Computed values

| formula | method | remark | adatom–Ti bond length (shortest) at the lowest-barrier diffusion transition state [Å] | saddle-point height over the outermost atom of the clean surface, lowest-energy hopping path [Å] | unsigned Hirshfeld spin moment of the adatom in the transition state for the easiest hop [μ_B] |
|---|---|---|---|---|---|
| lone Os ad-atom on Ti(0001) | DFT (PBEsol) | the program warned about an electronic state | 2.27 | 1.56 | 0.00 |